DFT results

According to r²SCAN, Ni₃AgSn₂Sb in Cm (+3% biaxial (100) strain at constant perpendicular cell length) has a N(E) within ~0.2 eV of E_F of 0.445 states/eV per atom, an energy difference ΔE with respect to the unstrained lattice of 22.04 meV/atom and an average in-plane normal stress (+ tensile, − compressive) of 6.257 GPa. At the r²SCAN level, La₂Y₃LuO₉ in P3m1 (uniaxially strained by -2.4% along [0001]) shows an energy difference ΔE with respect to the unstrained lattice of 3.224 meV/atom and a stress along the uniaxial loading direction (positive for tension) of -2.709 GPa. At the HSE level, Ca₅MgTe₅S in Cm ((100) plane strained biaxially by -0.75%) shows a lattice parameter a of 7.677 Å, a b of 13.04 Å, a c of 7.577 Å, a mass density of 4.170 g/cm3, an avg. NN distance r_NN of 2.940 Å and a d_min(Ca–first shell) of 2.932 Å. At the GGA-PBEsol level, TiTaFeRh in F4̄3m shows a Θ_D (elastic) of 292.3 K. At the HISS level, Mg4Sn3 in Immm (at 1 GPa) shows a N(E) within ~0.2 eV of E_F of 0.298 states/eV per atom. At the r²SCAN level, PdS in P6₃/mmc ((0001) plane strained biaxially by +1%) (remark: doubtful) shows a mean Fermi velocity ⟨v_F⟩ of 3.539 10⁵ m/s. At the MS1 level, Ca₂Pd₄AgSb₃ in P4̄m2 (remark: doubtful) shows a N(E) within ~0.2 eV of E_F of 0.410 states/eV per atom. At the r²SCAN level, VCr5Sn2 in P-4m2 (on the lattice of VMo5Sn2) (remark: doubtful) shows a N(E) within ~0.2 eV of E_F of 0.671 states/eV per atom, an electron spin polarization in an energy window around E_F of -6.82 % and a maximum spin magnetic moment on a single atom of 3.218 μB. According to TASK, V₂CrIr₉ in P4/mmm has a calculated E_gap of 0.0 eV. At the HSE level, SrCu₂GeSe₄ in P3₂21 shows a calculated min. direct gap of 1.654 eV and a median optical transition energy of 5.306 eV. At the r²SCAN level, Y₃O₄Br in P4/mmm shows a directionally averaged hole effective mass (harmonic mean) of 1.156 m_e. At the rev-vdW-DF2 level, TiMn₂S₆ in P3̄m1 shows a ΔH_f of -0.9 eV atom⁻¹. According to PBEsol+DMFT, LaMnGe in P4/nmm (uniaxially strained by -1% along [001]) has a highest long-lived on-site d-electron moment in the paramagnetic (PM) phase of 2.531 μB and a highest instantaneous on-site magnetic moment of the d electrons of 2.996 μB. According to r²SCAN, Hf4Si2AsS in P-6m2 has an optical reflectance for 589 nm light of 52.16 %, an optical constant n at 193 nm of 1.851 and a k at 193 nm of 2.433. According to LDA, PdPtB in Cm (remark: doubtful: it includes the strain energy of another functional's geometry) has an energy relative to the ordered Pmn21 structure of 0.393 meV/atom. According to r²SCAN, AgPtCu2 in P2/c (+2% biaxial strain in the (001) plane, other dimensions held) (remark: doubtful) has an energy difference ΔE with respect to the unstrained lattice of 11.36 meV/atom.